## PtGeO3 (No. 9)
MACE-MPA-0 (machine-learned potential) results
arithmetic mean of the Voigt and Reuss shear moduli: 36.68 GPa
Hill-averaged Young's modulus: 96.34 GPa
Poisson's ratio (Voigt–Reuss–Hill average): 0.313
isotropic aggregate VP: 4.012 km s⁻¹
aggregate shear-wave velocity VS: 2.092 km s⁻¹
Debye temperature from elastic constants: 300.2 K

## CaF2 (No. 225), O dopant on a F site (O_F), 1-in-32 replacement
DFT-PBEsol results
calculated largest energy gap near the Fermi level: 5.882 eV
calculated HOMO-LUMO energy gap ΔEHL: 0.000 eV
experiment: undoped CaF2 (fluorite, Fm-3m): band gap 12.2 eV (low temperature)